Calculated properties

With optB88-vdW//rev-vdW-DF2, we obtain for the reaction Si3H8* + F* → SiH3SiH2SiH2* + HF* on Si-terminated IrSi(011) (axes b < a < c) precovered with 5.1 F per nm² (1.57 nm² cell) (remark: the same calculation in rev-vdW-DF2 missed its lab check on clean surfaces' barriers; the barrier may be too high, as the path starts above the reactants' lowest state; the layer rearranges into a higher form than its reference, and a lower one may exist; only an estimate, as no saddle converged; the clean surface's value is doubtful; further bonds break past the saddle) a ΔΔE_TS (covered − clean, each vs. gas phase) of 0.79 eV.
With r2SCAN on HSE06 geometries, we obtain for B on Al's site next to interstitial N in wurtzite AlN in P63mc (charge +1, spin 1, about Cs symmetry, nucleus: N with 4 Al at 1.84 to 1.87 Å, 2.64 Å from the atom with the most spin) (remark: the ground state is unsure) a ¹⁴N nuclear quadrupole coupling constant of -0.37 MHz and a net spin within the atom's Voronoi cell of 0.049 electrons.
With r2SCAN on HSE06 geometries, we obtain for a pair made of a Ca atom occupying a Hf lattice site and an O vacancy (Ca_{Hf}–V_{O}) in monoclinic hafnium dioxide in P2_1/c, monoclinic (charge +1, spin 1/2, on the O site with 3 Hf at a mean 2.08 Å, about C1 symmetry, nucleus: O with 2 Hf at 1.98 to 2.06 Å and 1 Ca at 2.25 Å, 2.81 Å from the atom with the most spin) (remark: this charge is never the stable one) an oxygen-17 quadrupole coupling constant (QCC) of 1.75 MHz and a net spin within the atom's Voronoi cell of 0.055 electrons.
Calculations on the elementary step Mo(N(CH3)2)4* → Mo(CH3NCH2)(N(CH3)2)3* + H* on a CH3-precovered (5.7 nm⁻²) Mo(110) slab (1.75 nm² of surface per periodic cell) with harmonic transition-state theory on RPBE//rev-vdW-DF2 (remark: any barrier to entering the layer is left out; may be too fast, as any rise to the separated fragments isn't counted) yield a common logarithm of the reaction probability per surface collision from the gas phase at 300 °C, layer blocking not included of -44.4.
With r2SCAN, we obtain for the F-H pair (F off-centre on a vacant Ru site and interstitial H) in Ru in P63/mmc (96-site supercell, 3.55 Å apart, sharing no host neighbours, F beside 3 Ru, H beside 6 Ru) a shortest H-Ru interatomic distance of 1.91 Å.
Calculations on a K atom occupying a Ga lattice site (K_{Ga}) in wurtzite gallium(III) nitride in P6_3mc, hexagonal (spin magnetic moments of 0 and 1 μB in charge states +2 and +1, respectively) with HISS (remark: the spin is unsure; may be a broken-symmetry spin state; the carrier's state changes on the way, so the curve is extrapolated; from an extrapolated curve; such barriers missed their lab check, and real ones can be far lower) yield a ΔE_b for electron capture, q = +2 (classical, from potential energy curves along the configuration coordinate) of 2.05 eV.
Calculations on the reaction AsH2C(CH3)3(g) → AsHC(CH3)3* + H* (dissociative adsorption) at two atoms of one trimer (bare As and bare As) on bare GaAs(111)B surface in its (2×2) phase (cell cross-section 1.66 nm² parallel to the surface) with r2SCAN+rVV10 (remark: this method missed its lab check on barriers) yield an energy barrier measured from the adsorbed state of 1.95 eV, an energy of the transition state above the separated reactants of 1.53 eV, a reverse barrier of 1.97 eV and an overall energy barrier (largest rise from any state to a later one) of 1.95 eV.
With BEEF-vdW on rescaled rev-vdW-DF2 geometries, we obtain for Hf substituting for one Al atom in the top layer of Al/Ru-terminated RuAl(110) (remark: the same calculation in rev-vdW-DF2 missed its lab check on pure metals) an E_sub (Hf replacing Al, solid Hf and Al as references) of -0.46 eV and a segregation energy E_seg with respect to the same type of site at a depth of 4.2 Å (negative if this site is favoured) of -0.12 eV.
Calculations on the etch step (*N)2(*NH)SiF + HF(g) + H2O(g) → (*N)2SiF2···*NH2 + H2O(g) (HF adding across the Si-N back bond (to *NH), with H2O as the proton's relay; biaxially strained by +4%) on β-Si3N4(0001) (NH2: 6.0 nm⁻², NH: 6.0 nm⁻²) (computational cell spanning 1.62 nm² in the surface plane) with HSE06-D3(BJ)//r2SCAN+rVV10 with a CCSD(T) cluster correction (remark: r2SCAN+rVV10 missed its lab check on barriers; the saddle covers only part of the step) yield an activation energy E_a with respect to the adsorbed reactant state of 1.59 eV and an effective activation energy E_a,eff (largest rise from any state to any subsequent state, desorption included) of 1.59 eV.
With one-shot HSE06 on r2SCAN+rVV10 orbitals and geometries, we obtain for a free-standing (001) film of 6 cation layers cut from polar orthorhombic (Pca21) ZrO2 (polar axis c, 1×2 cell, with 2 × (OH⁻ added on the positive face and H⁺ added on the negative face), doped with 1 Ta for Zr and 1 N for O per 53 Å² cell, dopants in the middle layers) (remark: not checked against measurements; sensitive to the arrangement of H; the k-mesh can miss a band edge) an ionization potential (IP) on the positive-polarization side of 6.96 eV, an ionization energy of the negative polar surface of 6.13 eV, a P+ surface electron affinity of 2.21 eV, a χ (P⁻ surface) of 1.38 eV and a calculated E_gap (counting any surface states) of 4.75 eV.
With RPBE on r2SCAN geometries, we obtain for a Sb atom occupying a Ta lattice site (Sb_{Ta}) in Ta4N5 in I4/m, tetragonal (remark: not checked against measurements) a solution energy of Sb relative to bulk Sb and bulk Ta of 6.47 eV.
Calculations on vanadium monocarbide (VC) in Fm-3m, cubic (under uniaxial tension along [111], all other stress components relaxed) with r2SCAN (remark: run without spin, though a magnetic state lies lower at the highest stress) yield a true tensile stress σ at ε = 1% of 5.08 GPa, a true tensile stress σ at ε = 2.5% of 12.7 GPa, a true tensile stress σ at ε = 5% of 24.8 GPa and a true tensile stress σ at ε = 7.5% of 36.0 GPa.
With r2SCAN, we obtain for a freestanding 2.94-nm-thick (11-20)-oriented thin film of tantalum mononitride (TaN) in P-6m2, hexagonal (conduction along [1-100] at 300 K, 20 atomic planes thick) (remark: not checked against measurements; magnetic here, unlike the bulk, perhaps spuriously) a ballistic Landauer conductance per width of 3.02 G₀/nm, a ballistic conductance per unit area of 0.0797 ×10¹⁵ S/m², a bulk-normalized ballistic conductance per area of 2.23, a σ/σ_bulk in the constant relaxation time approximation with τ = τ_bulk of 1.28 and a ratio of majority-spin to total ballistic conductance of 53 %.
With r2SCAN, we obtain for an In atom (bonded to 5 O; 3.36 Å from the defect) at an O vacancy (charge 0; the missing O was bonded to 3 In; nearest metals In at 1.3 Å, In at 1.7 Å, In at 3.4 Å, Zn at 3.5 Å and In at 3.5 Å) in amorphous oxide of In and Zn in the atomic ratio 2:1 (remark: not checked against measurements; a learned potential made the glass; the structure isn't a minimum in HSE06; it may ionize in a larger cell; includes a lasting rearrangement of the glass; with the core hole its sign may differ) an In 1s binding energy shift without final-state effects, relative to the In average in the defect-free film of -0.17 eV and an In 1s binding energy shift without final-state effects, relative to the same atom in the absence of the defect of -0.03 eV.
With r2SCAN+rVV10, we obtain for an unsupported (101) nanosheet comprising 8 cationic layers of orthorhombic Pca21-ZrO2 (polar axis ∥ c, 1 O_ads (peroxide)/37 Å² on each face) (remark: not checked against measurements; it may have no barrier to the lower form; only metastable) an interlayer relaxation between cation layers 1 and 2 relative to the bulk (numbered from the positive polar surface) of -4.6 %, an interlayer relaxation between cation layers 2 and 3 relative to the bulk (numbered from the positive polar surface) of 3.8 %, an interlayer relaxation between cation layers 3 and 4 relative to the bulk (numbered from the positive polar surface) of 2.5 %, an interlayer relaxation between cation layers 4 and 5 relative to the bulk (numbered from the positive polar surface) of 0.4 %, an interlayer relaxation between cation layers 5 and 6 relative to the bulk (numbered from the positive polar surface) of 3.0 % and an interlayer relaxation between cation layers 6 and 7 relative to the bulk (numbered from the positive polar surface) of 6.2 %.
Calculations on (0001)-oriented wurtzite GaN between short-circuited nitrogen-terminated VN(111) electrodes (8 cation layers thick, rock-salt VN strained to match the film, abrupt interfaces, single domain) with PBEsol on r2SCAN+rVV10 geometries (remark: the same calculation in r2SCAN+rVV10 missed its lab check; an electrode reconstructed; sensitive to spin; includes any change in the interface's bonding) yield a Φ_n(P away from electrode) − Φ_n(P toward electrode) of -0.24 eV.
With r2SCAN on HSE06 geometries, we obtain for a pair made of a Hf atom occupying a Ge lattice site and a H interstitial (Hf_{Ge}–H_{i}) in quartz-type germanium oxide (charge 0, spin 1/2, about C1 symmetry, nucleus: O with 2 Ge at 1.73 to 1.80 Å, 1.8 Å from the atom with the most spin) (remark: this charge is never the stable one) an oxygen-17 quadrupole coupling constant (QCC) of -6.53 MHz and a net spin within the atom's Voronoi cell of 0.150 electrons.
Calculations on the reaction AlH2(Cp)* → AlH(Cp)* + H* on Al-terminated D023-ZrAl3(110) with optB88-vdW//rev-vdW-DF2 (remark: the same calculation in rev-vdW-DF2 missed its lab check) yield an intrinsic activation energy of the surface step, from the adsorbed reactant of 0.40 eV and a TS energy vs. gas-phase reactant of -2.01 eV.
Calculations on the second transition state in the aqueous cleavage of the Si-H bond of SiH(GeH3)(OH)-H (a cluster model of SiGe) by HF2⁻ (3 further explicit waters, etchant at 1 mol/L, associative path; at this point: Si-H breaks and H transfer) with ωB97M-V/SMD//B3LYP-D4 yield a Wiberg bond index of the Si–H bond to the leaving group of 0.37, a partial charge on the central Si from IAO population analysis of 1.18 e and an intrinsic atomic orbital (IAO) charge of the departing hydrogen of -0.31 e.
With r2SCAN+rVV10, we obtain for Be+Si co-substituted AlN in the zinc blende structure (cation site fractions: Be 8.33%, Si 8.33%) (fully relaxed, single Al40Be4Si4N48 SQS) a cell volume normalized per cation site of 20.14 Å^3.
Calculations on an O atom (bonded to H and C, and to Ga of the surface; donating an H bond to O) of intact adsorbed EtOH on bare β-Ga2O3(010) (coverage 0.73 per nm²) with r2SCAN ΔSCF on r2SCAN+rVV10 geometries (remark: not checked against measurements; the surface is metastable, as it has a lower form) yield a ΔE_B O 1s relative to gas-phase EtOH O bonded to H and C of -0.01 eV, an initial-state part of the O 1s shift (relative to O bonded to H and C in gaseous EtOH) of 2.14 eV and a final-state (screening) part of the O 1s shift (relative to O bonded to H and C in gaseous EtOH) of -2.15 eV.
Calculations on the RhO(cod)* → Rh(cod)* + O* step on the (100) facet of Rh (cod: 1,5-cyclooctadiene) with harmonic transition-state theory on RPBE//rev-vdW-DF2 (remark: the saddle has no imaginary mode on a rigid slab) yield a log10 of the forward rate coefficient in s⁻¹ at 200 °C of 11.7, a log10 of the forward rate coefficient in s⁻¹ at 300 °C of 12.0, a log10 of the forward rate coefficient in s⁻¹ at 400 °C of 12.1 and a log10 of the backward rate constant in site⁻¹ s⁻¹ at 300 °C and unit coverages of 9.6.
With PBEsol on HSE06 geometries, we obtain for a Mn atom occupying an In lattice site (Mn_{In}) in ZB indium(III) phosphide (charge -1, spin 5/2, about Td symmetry, nucleus: P with 4 In at 2.55 to 2.57 Å, 4.89 Å from the atom with the most spin, mean of 12 alike) a net spin within the atom's Voronoi cell of 0.001 electrons.
With r2SCAN, we obtain for tetragonal (P42/nmc) HfO2 with Ho on 18.8% of the cation sites and compensating vacancies on 4.69% of the O sites (stress-free, one quasi-random Hf26Ho6O61 cell) (remark: not checked against measurements; the tetragonal cell is distorted, and is tetragonal only on average; nearer to cubic than to tetragonal) a mean high-frequency relative permittivity of 4.58.